GaAs, N dopant on an As site neighboring an As vacancy (N_As–V_As), defect charge of +1
functional: r²SCAN
remark: such values missed their lab check; one k-point can split like atoms by about 0.3 eV
initial-state As 3d BE shift vs. pristine bulk (one atom, 5.9 Å from defect center): 0.18 eV